We ran PBEsol on SbAs3 (space group R3m, rhombohedral) (remark: doubtful: it includes the strain energy of another functional's geometry) and found that its mixing energy relative to Sb and As in the R-3m structure is 13.34 meV/atom.